DFT results

(110) cubic LiScPdSn surface in No. 216, slab thickness = 6.8 Å | r²SCAN+D3(BJ) | computed bandgap: 0.00 eV
CaCuPtGe2 in I-4m2, (100) surface, 8.4 Å film | HSE12+SOC | computed bandgap: 0.00 eV
(110) tetragonal Pd5Zn4Al surface in No. 123, slab thickness = 6.6 Å | HSE12s | computed bandgap: 0.00 eV
monoclinic IrSnSe4 in No. 12, freestanding sheet, number of layers: 2 | HSE06+D3(BJ) | computed bandgap: 0.00 eV
monoclinic Hg2Al3GaSe4Te4 in No. 5 | HSE | computed bandgap: 1.63 eV
SrAg5In, (100) slab, ≈7 Å thick, Ag → Hg substitution at the outermost Ag sites | HSE | computed bandgap: 0.00 eV
Ba2MgF6, (100) slab, approximately 8 Å thick, indexed in the ordered unit cell, with Br on the outermost F sites | LDA | computed bandgap: 4.55 eV
(001) cubic MoAl surface in No. 227, slab thickness = 4.6 Å | TM | computed bandgap: 0.00 eV
monoclinic GaAlSSe2 in No. 9 | GGA-PBEsol | computed bandgap: 2.06 eV
hexagonal Hf3Nb3CoSb2 in No. 189 | HSE | computed bandgap: 0.00 eV
(10-10) trigonal Fe2Co3Ge surface in No. 164, slab thickness = 6.9 Å | PBEsol+DMFT | computed bandgap: 0.00 eV
(110) monoclinic Fe3Ni8 surface in No. 12, slab thickness = 9.5 Å | r²SCAN | computed bandgap: 0.00 eV